DFT results

formula  case  theory  remark  segregation energy from a substitutional site in bulk WSi2 (negative if bound) [eV]
Cu substituting for Si at the (211) twin boundary in C11b WSi2  substituting for Si 1.2 Å from the boundary plane, one solute atom per 0.85 nm²  DFT-r2SCAN  not checked against measurements  -0.53